With DFT-r2SCAN, we obtain for Zn4Se5O3 [P-43m] (remark: doubtful: the cell and its end members may not have kept one structure) a ΔH_mix relative to ZnO2 (Fm-3m) and ZnSe2 (Fm-3m) of 139.8 meV/atom. With DFT-r2SCAN, we obtain for Zn2SeO3 [Pn-3m] (remark: doubtful: the cell and its end members may not have kept one structure) a ΔH_mix relative to ZnO2 (Fm-3m) and ZnSe2 (Fm-3m) of 158.1 meV/atom.